DFT results

* monoclinic V4Mo2O15 (space group C2/m): r2SCAN+U calculated bandgap energy 0.00 eV
* ThMg3Ru4 (space group R-3m): DFT-r2SCAN calculated bandgap energy 0.00 eV
* cubic NbNi (space group Fd-3m): DFT-r2SCAN calculated bandgap energy 0.00 eV
* rhombohedral LaAcSb2 (space group R-3m): DFT-HSE06 calculated bandgap energy 0.00 eV
* trigonal HfZr3Tl2C2 (space group P3m1): DFT-r2SCAN calculated bandgap energy 0.00 eV
* tetragonal Zr9N8 (space group I4/mmm): DFT-r2SCAN calculated bandgap energy 0.00 eV
* rhombohedral HgScO2 (space group R-3m): DFT-PBEsol calculated bandgap energy 0.00 eV
* rhombohedral CeSbNTe2 (space group R-3m): DFT-HSE06 calculated bandgap energy 0.71 eV
* La3Mg2Sb3O14 (space group R-3m): DFT-HSE06 calculated bandgap energy 4.61 eV
* As2Se3 (space group P21): r2SCAN+rVV10 calculated bandgap energy 1.25 eV [lab value: As2Se3 (amorphous): optical gap = 1.77 eV]
* orthorhombic K2AgInP2 (space group Ibam): DD-r2SCANH with spin-orbit coupling calculated bandgap energy 1.63 eV
* TlBa2NbO6 (space group Fm-3m): G0W0 with spin-orbit coupling calculated bandgap energy 4.07 eV
* Ca2AgO3 (space group Aem2): DFT-r2SCAN calculated bandgap energy 0.33 eV
* monoclinic LaMg3Sb5Se6S6 (space group Cm): DFT-HSE06 calculated bandgap energy 2.11 eV
* hexagonal Ba3Ti3O6(BO3)2 (space group P-62m): DD-r2SCANH with spin-orbit coupling calculated bandgap energy 4.49 eV
* cubic Li2Ba2(SO4)3 (space group P213): DFT-HSE06 calculated bandgap energy 7.59 eV
* tetragonal Ag2ZnTiSe4 (space group I-42m): DFT-HSE06 calculated bandgap energy 1.36 eV
* BeAl3As3Te (space group R3m): DD-r2SCANH with spin-orbit coupling calculated bandgap energy 2.15 eV
* MgCdZn2Te4 (space group R3m): DD-r2SCANH with spin-orbit coupling calculated bandgap energy 1.91 eV
* BaCdSiS4 (space group Ama2): TASK calculated bandgap energy 4.40 eV
* tetragonal NaZnAsS4 (space group I-4): DD-RSH-CAM with spin-orbit coupling calculated bandgap energy 4.23 eV
* Ca2Ga2TeO8 (space group C2/m): DFT-HSE06 calculated bandgap energy 4.21 eV
* monoclinic Rb2CdZn2GeTe6 (space group C2/c): DFT-HSE06 calculated bandgap energy 1.22 eV
* tetragonal CdS (space group P4/nmm): r2SCAN+rVV10 calculated bandgap energy 1.41 eV [lab value: CdS (wurtzite, P63mc): band gap = 2.42 eV (at Γ)]
* monoclinic Ca4(O2)F6 (space group C2/m): DFT-HSE06 calculated bandgap energy 5.92 eV
* NaCoGeO4 (space group P2/m): DFT-r2SCAN calculated bandgap energy 2.00 eV
* monoclinic RuO2H (space group P21), treated as non-magnetic: DFT-r2SCAN calculated bandgap energy 0.00 eV
* cubic Ba2Sn (space group Fm-3m): DFT-HSE06 calculated bandgap energy 0.50 eV
* monoclinic NaCoGe2O6 (space group C2/m): DFT-HSE06 calculated bandgap energy 4.88 eV
* AgBiS2 (space group Pnma): DFT-r2SCAN calculated bandgap energy 1.43 eV [lab value: AgBiS2 (phase not stated): band gap = 0.9 eV (reflectivity)]
* monoclinic TlSb3S5 (space group P21/c): DD-RSH-CAM with spin-orbit coupling calculated bandgap energy 2.08 eV
* triclinic Sn16Te7O40 (space group P1): r2SCAN+rVV10 calculated bandgap energy 0.09 eV